DFT results

According to hybrid DFT (HSE06), Ru at an interstitial site in monoclinic hafnia in P2_1/c, No. 14 (charge +2, spin 1, about Ci symmetry, nucleus: Hf with 7 O at 2.04 to 2.21 Å, 2.97 Å from the atom with the most spin, mean of 2 alike) (remark: hardly checked against measurements for such a metal; the ground state is unsure; the isotropic part lacks core polarization) has a smallest-magnitude principal value of the ¹⁷⁷Hf hyperfine tensor of 2.75 MHz, a ¹⁷⁷Hf HFC principal value Aii (second largest in magnitude) of 3.08 MHz and a largest-magnitude principal value of the ¹⁷⁷Hf hyperfine tensor of 3.40 MHz.